First-principles data

| crystal | functional | remark | energy of reaction with all species adsorbed separately [eV] |
|---|---|---|---|
| decomposition of surface-bound C₂H₅ to surface-bound CH₃CH and hydrogen adatom on Mo(111) | optB88-vdW//rev-vdW-DF2 | not checked against measurements | -0.02 |